Computed values

Calculations on BN [P-6m2, hexagonal] with r2SCAN meta-GGA yield an E_f of -1.38 eV atom⁻¹. As measured, BN (phase not stated) has a formation enthalpy of -254.4 kJ/mol (298 K).
Calculations on the (10-12) surface of Mg2Ir3Si [P63/mmc] with r2SCAN meta-GGA yield an E_surf of 1.66 J/m^2.
Calculations on BaNbNdO6V [P-42_1m, tetragonal] with r2SCAN meta-GGA yield a hyperbolic window width ΔE of 0.38 eV, a metric chroma (C*) of 2, a CIE 1976 lightness (L*) of 41, a colour coordinate a* of 2, a yellowness (b*) of -1 and a lowest plasma energy E_p over electric-field directions of 0.12 eV.
Calculations on Al4NiSiTi2 [Pmmm, orthorhombic] with DFT (PBEsol) yield an E_f of -0.50 eV atom⁻¹.
With HSE06 hybrid DFT, we obtain for Ge7O16Si [Immm, orthorhombic] a magnetic moment of 0.00 Bohr magnetons per atom.
With Boltzmann equation in r2SCAN+U, we obtain for CuNd2O7Sb [Imma, orthorhombic] (temperature: 300) an average frequency-normalised phonon broadening at 300 K from r2SCAN+U Boltzmann transport calculations of 2.90 % and a coherence fraction κ_C/κ_L at 300 K (r2SCAN+U, BTE) of 11.00 %.
Calculations on ErSSi [P3m1, trigonal] with r2SCAN, for the best-conducting or the mean polarisation (remark: above a zero of ε1 at 2.07 eV that is too damped to count) yield an energy of the first plasmon for the polarisation of highest conductivity or averaged over polarisations of 18.50 eV.
Calculations on LaNbO6SrV [P2_1, monoclinic] with r2SCAN meta-GGA yield an E_f of -3.18 eV atom⁻¹.
With r2SCAN+rVV10, we obtain for AcBi2Mg2 [P-3m1, trigonal] an E_f of -0.64 eV atom⁻¹.
With r2SCAN meta-GGA, we obtain for MoZn2 [P6_3/mmc, hexagonal] an ω_log (r2SCAN) of 16.2 meV, a London magnetic penetration depth of the defect-free crystal from r2SCAN of 68 nm, a r2SCAN superconducting coherence length in the clean limit of 187 nm, a relative spread of the superconducting gap Δ_k across the Fermi surface in r2SCAN of 37 % and a λ⟨ω²⟩ (r2SCAN) of 177 meV².
Calculations on the (121) surface of Ni3ZnAlGe5 [Immm] (no spin) with r2SCAN meta-GGA yield a work function Φ of 4.46 eV.
Calculations on CuK3O2 [P4_12_12, tetragonal] with r2SCAN+U yield a bulk elastic modulus of 34 GPa.
With r2SCAN meta-GGA, we obtain for xenotime-type AsO4Sc a fully quasi-harmonic mean linear thermal expansivity at T = 300 K computed with r2SCAN of 5.0 ppm/K, a degree of cancellation of the positive thermal expansivity contribution by negative-γ phonon modes at T = 300 K (r2SCAN meta-GGA) of 10 % and a lattice heat conductivity over linear thermal expansivity (λ_lat/α) at 300 K with the r2SCAN functional of 2.10 MW/m.
Calculations on Li2Nb4O11 [Cc] with HSE06 hybrid DFT yield a static ε_r of 37.5.
Calculations on Be2Cl6Mg [Pbcn, orthorhombic] (temperature: 300) with Boltzmann equation in PET-MAD, on a structure that the potential relaxed and DFT didn't yield a proportion of lattice thermal conductivity due to interband phonon tunnelling at 300 K (Boltzmann transport, machine-learned interatomic potential) of 28.89 %, a Γ_4ph/Γ_total of heat-carrying modes (300 K, BTE, ML potential) of 10.9 %, a cutoff MFP giving half of the total lattice thermal conductivity at 300 K by the BTE with a machine-learned force field of 7.0 nm, a κ_ph(300 K) along a from Boltzmann transport with a machine-learned force field of 0.91 W/(m·K), a b-axis lattice thermal conductivity at 300 K (machine-learned interatomic potential, phonon BTE) of 0.97 W/(m·K) and a κ_ph ∥ c (300 K, BTE, ML potential) of 1.51 W/(m·K).
Calculations on RhVO4 [I41md] with r2SCAN+U yield a volume of 10.1 Å3/atom.